First-principles data

At the DFT-r2SCAN level, ScTi2Fe3 (P4/mmm) shows a N(E) within ~0.4 eV of EF of 0.699 states/eV per atom.

At the DFT-HSE06 level, Cs3BAs2 (C2/c) shows an E_form of -0.43 eV per atom.